the LaPtPdGa2 (100) surface (P4/nmm, #129) (d_slab = 8.6 Å) was studied in BLYP, where its computed energy gap equals 0.00 eV.
the Ti5Ru6Al (001) surface (Immm, #71) (d_slab = 19.3 Å) was studied in HSE12s, where its computed energy gap equals 0.00 eV.
Within DFT-PBEsol, Ca2Ag2Al3Ga3 (C2, #5) is found to have a computed energy gap of 0.00 eV.
Within hybrid DFT (HSE06), a free-standing 2D crystal of Sb2CrS6 (C2/m, #12) (thickness 1 layer) is found to have a computed energy gap of 0.00 eV.
Within hybrid DFT (HSE06), the Ba2AuN2 (010) surface (C2/c, #15) (d_slab = 8.5 Å) is found to have a computed energy gap of 0.30 eV.
Experiment gives bulk Ni3Si (Pm-3m) a band gap of 0 eV (metallic, no gap). A (100) slab of Ni3Si (trinickel silicide) (I4/mmm, #139) (d_slab = 3.5 Å) was studied in hybrid DFT (HSE06), where its computed energy gap equals 0.00 eV.
In experiments on Al2O3 (phase not stated), the band gap is 8.7 eV (approximate value). Within DFT (LDA), Al2O3 (alumina) (P6_3/mmc, #194) is found to have a computed energy gap of 4.39 eV.
Within DFT-PBEsol, Pd4PtAg3 (Pm, #6) is found to have a computed energy gap of 0.00 eV.
Within hybrid DFT (HSE06), the Zr2Ni3CuGa2 (11-20) surface (P3m1, #156) (d_slab = 8.2 Å) is found to have a computed energy gap of 0.00 eV.
Within DFT-PBEsol, ThRh2B2C (I4/mmm, #139) is found to have a computed energy gap of 0.00 eV.
Within DFT (r2SCAN), the VCo3Ga2 (110) surface (P4/mmm, #123) (d_slab = 11.4 Å) is found to have a computed energy gap of 0.00 eV.
Within hybrid DFT (HSE06), the CaCu2Si (10-10) surface (P6_3/mmc, #194) (d_slab = 3.5 Å) is found to have a computed energy gap of 0.00 eV.
Within MGGAC, BaPdLiZn (R3m, #160) is found to have a computed energy gap of 0.00 eV.
The (110) surface of Fe2PtPd (P4/mmm) (3.8 Å film) was studied in DFT-PBEsol, where its computed energy gap equals 0.00 eV.
Within HISS, the InGa4P4Sb (100) surface (Imm2, #44) (d_slab = 4.0 Å) is found to have a computed energy gap of 2.49 eV.
Within hybrid DFT (HSE06), the La3Ga3Ge (010) surface (Imm2, #44) (d_slab = 8.8 Å) is found to have a computed energy gap of 0.00 eV.
Within hybrid DFT (HSE06), the (11-20) surface of TlO3Cl (R3m) (11.9 Å film) is found to have a computed energy gap of 5.62 eV.
Within DFT (r2SCAN), SrBiAs (Cmcm, #63) is found to have a computed energy gap of 0.00 eV.
YO2 (C2/m, #12) was studied in HISS, where its computed energy gap equals 6.56 eV.
Within HISS, the (110) surface of MgSc3Au2 (P4/mmm) (9.7 Å film) is found to have a computed energy gap of 0.00 eV.
Within hybrid DFT (HSE06), V5Ir (Cmmm, #65) is found to have a computed energy gap of 0.00 eV.
Within hybrid DFT (HSE06), a (0001)-oriented slab of AuCu2Sn4 (slab thickness of about 9 Å, surface indexed in the ordered cell) is found to have a computed energy gap of 0.00 eV.
Ta4InSe4S4 (F-43m) was studied in r2SCAN+SOC, where its computed energy gap equals 0.00 eV.
The (0001) surface of RhAl3 (P63/mmc) (3.9 Å film) was studied in DFT-PBEsol, where its computed energy gap equals 0.00 eV.
A (001)-oriented slab of Au4Cu2Zn3 (thickness t ≈ 12 Å (ordered-cell indices), Pd substitution at the outermost Au sites) was studied in HISS, where its computed energy gap equals 0.00 eV.
Within hybrid DFT (HSE06), ordered ZnSe0.4Te0.6 (Imm2, #44) is found to have a computed energy gap of 1.80 eV.
the Li2SrSe2 (11-20) surface (P-3m1, #164) (d_slab = 12.9 Å) was studied in hybrid DFT (HSE06), where its computed energy gap equals 3.61 eV.
As measured, bulk NbAl3 (phase not stated) has a band gap of 0 eV (metallic, no gap). Within TM, the D022 niobium trialuminide (100) surface (d_slab = 9.6 Å) is found to have a computed energy gap of 0.00 eV.
the CeRh2Sn2 (100) surface (P4/nmm, #129) (d_slab = 8.8 Å) was studied in DFT-PBEsol, where its computed energy gap equals 0.00 eV.
Sc3CoRh2Pt6 (C2/m, #12) was studied in HISS, where its computed energy gap equals 0.00 eV.
Pd2Ag5 (C2/m, #12) was studied in DFT (LDA), where its computed energy gap equals 0.00 eV.
Within rVV10, SnGeTe (P2_1/m, #11) is found to have a computed energy gap of 0.00 eV.